First-principles data

Compound & Symmetry & System & Method & Remark & Result \\
\hline
cubic NiRhScZn & F4̄3m & neutral Sc-on-Zn antisite defect, 32-atom cell & r2SCAN+rVV10 & - & density of states within about 0.4 eV of the Fermi level 0.472 states/eV per atom \\
monoclinic AgF₈La₂ & C2/m & (010) facet, 5.6 Å film & HISS & - & work function 6.36 eV \\
tetragonal Mg₃Y₂ & P4/mmm & neutral Y vacancy defect (8-fold site), 40-atom cell, Y-rich & HSE06 & doubtful: it includes the strain energy of another functional's geometry & defect formation energy 1.84 eV \\
hexagonal ordered Hf₀.₅Zr₀.₅Pd₂In & P6̄m2 & (112̄0) facet, 6.7 Å film & GGA-PBEsol & - & density of states within about 0.2 eV of the Fermi level 0.825 states/eV per atom \\
cubic CoHfRuSc & F4̄3m & (110) facet, 8.9 Å film & r²SCAN & - & surface energy 2.25 J/m² \\
MgIn2Ga2 & P4/mbm & (100) surface, 7.2 Å film & WC & - & work function 3.84 eV \\
KPO2H2 & C2/c & - & HSE06 & - & calculated widest gap near the Fermi level 6.668 eV; calculated gap between filled and empty levels 6.668 eV \\
ZnO2 & Pa-3 & - & HSE06 & - & volume 9.8 Å³ per atom \\